Calculated properties

Pd2Au3CuSn6 (C2/m), (110) surface, 4.1 Å film
functional: r2SCAN
work function: 4.29 eV

Ca$_{2}$W$_{2}$N$_{5}$ (C2/m, #12), (001)-oriented surface, slab thickness = 22.8 Å
functional: PBEsol
work function: 3.05 eV

Ti$_{6}$Ni$_{2}$N (C2/m, #12), (100)-oriented surface, slab thickness = 5.0 Å
functional: HSE06
work function: 4.66 eV

Sr$_{2}$YS$_{3}$ (P-3m1, #164), (10-10)-oriented surface, slab thickness = 10.5 Å
functional: r²SCAN+D3(BJ)
work function: 3.19 eV

anti-ThCr2Si2-type Gd$_{2}$BiO$_{2}$, (100)-oriented surface, slab thickness = 7.7 Å
functional: r2SCAN
remark: doubtful
work function: 3.10 eV

ScZnSn (Pnma, #62), (010)-oriented surface, slab thickness = 4.3 Å
functional: r2SCAN
work function: 4.31 eV

YNbSn (P4/nmm, #129), (100)-oriented surface, slab thickness = 10.4 Å
functional: r2SCAN
work function: 3.75 eV

Mg$_{5}$Ga$_{2}$ (C2/c, #15), (001)-oriented surface, slab thickness = 11.3 Å
functional: HSE12s
work function: 3.85 eV